When a substitutional iridium impurity at the gallium site (Ir_{Ga}) in monoclinic Ga₂O₃ (oct. Ga site, charge state 0) is calculated with DFT-HSE06, the on-site IFC of Ir (softest axis) is 35.1 eV/Å², the intermediate principal value of the onsite force-constant tensor Φ_ii of the iridium atom is 43.1 eV/Å² and the on-site force constant of Ir along the stiffest direction is 45.5 eV/Å².
We ran DFT-HSE06 on substitutional iridium (Ir_{Ge}) in diamond-cubic Ge (in the q = -1 charge state) (remark: rough, as its electronic state depends on the k-points; rough, as an atom is too loosely held to be harmonic; the force constants are rough) and found that its on-site IFC of Ir (softest axis) is 16.4 eV/Å², its intermediate principal value of the onsite force-constant tensor Φ_ii of the iridium atom is 16.4 eV/Å² and its on-site force constant of Ir along the stiffest direction is 21.2 eV/Å².